Compound	Symmetry	Case	Method	Theoretical widest gap near the Fermi level [eV]	Theoretical gap between filled and empty levels [eV]	lab value
AgZnPS4	I-4	P-site As, site fraction 1/5	DFT-HSE06	2.928	2.928	undoped AgZnPS4 (phase not stated): band gap = 2.76 eV
Zn3Ga2Ge3N8	P-4	Ge-site Sb (site 1 of 2), x_Sb = 16.7%	MVS	1.662	0.000	-
rock salt PbSe	Fm-3m	Pb-site Si, site fraction 1/16	DFT-r2SCAN	0.324	0.324	undoped PbSe (Fm-3m): band gap = 0.27 eV (approximate)
Mg3HgZn2Te6	P3m1	neutral vacancy on the Te sublattice (site 3 of 6), supercell of 36 atoms	PBEsol+D3	0.628	0.628	-